We ran RPBE on a (100)-oriented surface of tungsten dichloride (WCl2) in Cmce and found that its adsorption energy of atomic hydrogen at the GGA-RPBE level is 1.56 eV.
We ran RPBE on the BaRu2Ge2 (001) surface in I4/mmm (slab: large) and found that its adsorption energy of atomic hydrogen at the GGA-RPBE level is -0.123 eV, its ΔE_ads(CO) at the RPBE level is -0.88 eV and its ΔE_H* − ΔE_CO* from RPBE is 0.75 eV.
We ran RPBE on the Pd6Ag5Sn (113) surface in Pmmm and found that its adsorption energy of atomic hydrogen at the GGA-RPBE level is -0.37 eV.
When the PdSbTe (100) surface in P2_13 is calculated with RPBE, the adsorption energy of atomic hydrogen at the GGA-RPBE level is 0.35 eV, the adsorption energy of atomic sulfur at the GGA-RPBE level is 0.401 eV and the DFT-RPBE ΔΔE_ads(H − S) is -0.05 eV.
When the NbPd6Ag (001) surface in P4/mmm is calculated with RPBE, the adsorption energy of atomic hydrogen at the GGA-RPBE level is -0.34 eV.
We ran RPBE on the ordered CdTe0.25Se0.75 (102) surface in I-42m (remark: relaxed again to a volume 9% larger than its try's) and found that its adsorption energy of atomic hydrogen at the GGA-RPBE level is 1.20 eV.
We ran RPBE on the K2AuZn (0001) surface in R3m and found that its adsorption energy of atomic hydrogen at the GGA-RPBE level is 0.147 eV, its ΔE_ads(CO) at the RPBE level is -0.17 eV and its ΔE_H* − ΔE_CO* from RPBE is 0.31 eV.
We ran RPBE on the Pd3Au13 (311) surface in C2/m (slab: large) and found that its adsorption energy of atomic hydrogen at the GGA-RPBE level is 0.00 eV, its ΔE_ads(OOH) at the RPBE level is 4.305 eV and its ΔE_H* − ΔE_OOH* from RPBE is -4.31 eV.
We ran RPBE on the (001) surface of La5RuTe4 in I4/m and found that its adsorption energy of atomic hydrogen at the GGA-RPBE level is -0.77 eV.
We ran RPBE on the lacunar spinel GaNb4S8 (110) surface (slab: large) and found that its adsorption energy of atomic hydrogen at the GGA-RPBE level is 0.08 eV.
When the GdNiSi2 (131) surface in Cmcm is calculated with RPBE, the adsorption energy of atomic hydrogen at the GGA-RPBE level is -0.10 eV, the ΔE_ads(OH) at the RPBE level is -0.74 eV and the ΔE_H* − ΔE_OH* from RPBE is 0.64 eV.
We ran RPBE on the ZrPd5Te (001) surface in P4/mmm and found that its adsorption energy of atomic hydrogen at the GGA-RPBE level is -0.17 eV, its adsorption energy of atomic sulfur at the GGA-RPBE level is -0.501 eV and its DFT-RPBE ΔΔE_ads(H − S) is 0.33 eV.
We ran RPBE on the CrPt2 (311) surface in Cmmm and found that its adsorption energy of atomic hydrogen at the GGA-RPBE level is -0.34 eV.
We ran RPBE on the Cu9Au5 (710) surface in C2/m and found that its adsorption energy of atomic hydrogen at the GGA-RPBE level is -0.08 eV, its ΔE_ads(OOH) at the RPBE level is 3.575 eV and its ΔE_H* − ΔE_OOH* from RPBE is -3.66 eV.
When the YCo3B2 (10-11) surface in P6/mmm is calculated with RPBE, the adsorption energy of atomic hydrogen at the GGA-RPBE level is -0.77 eV.
We ran RPBE on the Zr3SiO (130) surface in Cmcm and found that its adsorption energy of atomic hydrogen at the GGA-RPBE level is -1.227 eV.